Calculated properties

Crystal & Space group & Case & Theory & Remark & Result \\
\hline
NiSi2 & Fm-3m & P migration by the vacancy mechanism, path: the lowest for long-range travel, on Si's site, paired with a vacancy of Si & DFT (r2SCAN) & not checked against measurements & activation energy for migration 1.45 eV; pressure derivative of the migration barrier, dE_m/dP 3.0 Å^3; strain derivative of the migration barrier for biaxial strain in the (001) plane (tensile positive), minimum over orientations -39 meV/%; rate of change of the diffusion barrier with equibiaxial tensile strain in the (001) plane, highest value over orientations 14 meV/%; lower limit over orientations of the slope of hopping barrier versus tensile strain, uniaxial loading along [100] -25 meV/%; (∂Em/∂ε)_max over orientations, uniaxial stress along [100], tension positive 7 meV/% \\
Ru & P63/mmc & Cr on Ru's site at the I2 stacking fault on (0001) & PBEsol on r²SCAN geometries & not checked against measurements; this method finds another magnetic state & E_seg at the site nearest the fault plane, negative for binding 0.115 eV \\
the reaction Co(PF3)2* → Co(PF3)* + PF3* on Co(0001) & - & - & harmonic transition-state theory on optB88-vdW//rev-vdW-DF2 & the same calculation in rev-vdW-DF2 missed its lab check on barriers; a bond is so stretched that an adsorbate may be little more than its pieces; a ligand is bound by another atom than usual; the saddle is mainly another motion than the bond's breaking; further bonds break past the saddle & lg(k_fwd/s⁻¹) at 200 °C 10.6; lg(k_fwd/s⁻¹) at 300 °C 10.9; lg(k_fwd/s⁻¹) at 400 °C 11.2; lg(k_rev/s⁻¹) at 300 °C, site-normalised, unit coverages 9.9 \\
InGaZnO4 (amorphous) & - & In atom (bonded to 5 O; to 6 O without the defect; 2.51 Å from the defect) at an O vacancy (charge +2; the missing O was bonded to 3 In and 1 Zn; nearest metals In at 2.2 Å, In at 2.4 Å, Zn at 2.5 Å, In at 2.5 Å and Zn at 3.1 Å) & HSE06 on r²SCAN geometries & such values missed their lab check, which had only other elements; a learned potential made the glass & C_Q (e²qQ/h) of ¹¹⁵In 277 MHz \\
α-cristobalite SiO2(101) slab bearing 4.9 single silanols (≡Si-OH) per square nanometer of surface & - & band of the antisymmetric Mo-Cl stretch of Cl bonded to Mo (the lower in wavenumber of 2 such; one mode per cell) at the reacting site before the step O-MoCl4* + H2O + H2O → O-MoCl3(OH)* + HCl + H2O (earlier: MoCl5 binds at O-H and loses Cl as HCl), cell covering 1.6 square nanometres & DFT (PBEsol) & - & ⟨d⟩ of the stretching bonds 2.277 Å \\
vacancy-compensated Sc-doped Pca2₁ HfO2, Sc on 12.5% of cation sites and vacancies on 3.12% of O sites & - & single-domain (001) epitaxial film at +2% in-plane biaxial strain, single Hf28Sc4O62 SQS, 1 ∥ long axis, 3 ∥ polarization defined relative to the fluorite phase & DFT (LDA) & not checked against measurements & e33 piezoelectric coefficient -1.44 C/m²; e31 piezoelectric coefficient -1.49 C/m²; e32 piezoelectric coefficient -1.14 C/m²; e15 piezoelectric coefficient -0.20 C/m²; e24 piezoelectric coefficient 0.50 C/m² \\
hydroxylated m-ZrO2(-111) slab with 4.5 bridge-bonded OH per nm² of surface & - & surface Zr atom (bonded to 8 O; 1.6 Å below the adsorbate-free surface's top heavy atom) beside reacted acetylacetone (enol) (split into C5H7O2 (on Zr) and H (on O)), adsorbed at a surface density of 0.75 × 10¹⁴ per cm² & r²SCAN on r²SCAN+rVV10 geometries & other products may be lower & Zr Bader charge (ground state) 2.66 e; QTAIM charge of Zr in the presence of the core hole, including the hole's charge 2.70 e \\
perovskite phase of PrScO3 & - & Pnma, relaxed to zero stress, pseudocubic a ≤ b ≤ c, monodomain, T = 0 K, strain held fixed & DFT (PBEsol) & not checked against measurements & effective dielectric constant along the c axis over a ±1 MV/cm field range 25.4; Pc(Ec = 1 MV/cm) − Pc(0) for a field along c 2.16 μC cm⁻²; energy storage density at 1 MV/cm along c 1.08 J/cm³ \\
product complex of the gas-phase ligand exchange ScCl3 + Al(N(CH3)2)3 → Sc(N(CH3)2)Cl2 + Al(N(CH3)2)2Cl & - & singlet state & r²SCAN-D4//ωB97X-D3(BJ) & not checked against measurements & enthalpy change from the free reactants at 298 K -249.2 kJ mol⁻¹ \\
H2O on AlN(10-10) with every top Al capped by one OH and every top N capped by one H & - & non-dissociative adsorption, θ = 1.08 nm⁻² & r²SCAN+rVV10 & the surface is metastable, as it has a lower form & E_def,surf 0.16 eV; energy cost of distorting the adsorbate from its free geometry to its adsorbed geometry 0.03 eV; interaction energy (E_int) of the distorted fragments, adsorbate and surface -0.79 eV; adsorption energy contribution from nonlocal vdW correlation -0.10 eV; change in zero-point energy upon adsorption 0.09 eV; highest harmonic vibrational frequency of the adsorbate 3863 1/cm \\
clean m-HfO2(001) & - & Si atom (in C3H9Si; bonded to 3 C, and to O of the surface) of reacted SiMe3Cl (split into C3H9Si (on O) and Cl (on Hf)), adsorbed at a surface density of 0.95 × 10¹⁴ per cm² & PBEsol ΔSCF on r²SCAN+rVV10 geometries & not checked against measurements; the surface is metastable, as it has a lower form; other products may be lower & Si 2p3/2 core-electron binding energy shift (ΔCEBE) from the Si site with 3 C and one Cl as bonded neighbours in an isolated SiMe3Cl molecule -0.75 eV \\
4H-SiC & P63mc & interstitial W (W_i), 4H, charge q = 0, n_def = 1 × 10²⁰ cm⁻³ & r²SCAN + T-matrix and Boltzmann transport & this method missed its lab check & mean phonon relaxation rate due to defect scattering at 2 THz 4.4 ns⁻¹; mean phonon relaxation rate due to defect scattering at 3 THz 39 ns⁻¹; mean phonon relaxation rate due to defect scattering at 4 THz 360 ns⁻¹; mean phonon relaxation rate due to defect scattering at 6 THz 340 ns⁻¹; mean phonon relaxation rate due to defect scattering at 8 THz 190 ns⁻¹; mean phonon relaxation rate due to defect scattering at 12 THz 210 ns⁻¹ \\